First-principles data

1. InAs–GaSb heterointerface grown on In$_{0.5625}$Ga$_{0.4375}$As(001): HSE06 + SOC conduction-band edge of the second layer above that of the first layer 1.02 eV, valence-band edge of the first layer above that of the second layer -0.690 eV, calculated band gap E$_g$ of the first layer 0.325 eV, calculated band gap E$_g$ of the second layer 0.655 eV [lab value: the interface of GaSb with InAs: valence band offset 0.51 eV (GaSb's edge is the higher, 300 K, from measured broken-gap overlap plus InAs gap); the interface of InAs with GaSb: conduction band offset 0.88 eV (GaSb's edge is the higher, 300 K)]
2. ZnSe–Hg$_{0.375}$Zn$_{0.625}$S$_{0.6875}$Se$_{0.3125}$ heterointerface grown on GaAs(001): HSE06 + SOC conduction-band edge of the second layer above that of the first layer -0.824 eV, valence-band edge of the first layer above that of the second layer 0.115 eV, calculated band gap E$_g$ of the first layer 2.32 eV, calculated band gap E$_g$ of the second layer 1.61 eV
3. In0.25Al0.75As/Al0.0625Ga0.9375As0.1875Sb0.8125 on In0.375Al0.625As(001): HSE06 + SOC conduction-band edge of the second layer above that of the first layer 0.0126 eV, valence-band edge of the first layer above that of the second layer -1.14 eV, calculated band gap E$_g$ of the first layer 1.85 eV, calculated band gap E$_g$ of the second layer 0.726 eV
4. Hg$_x$Zn$_{1-x}$Te (x = 0.0625)–MgS heterointerface grown on Hg$_{0.1875}$Cd$_{0.8125}$S(001): HSE06 + SOC conduction-band edge of the second layer above that of the first layer -0.0191 eV, valence-band edge of the first layer above that of the second layer 2.50 eV, calculated band gap E$_g$ of the first layer 1.81 eV, calculated band gap E$_g$ of the second layer 4.29 eV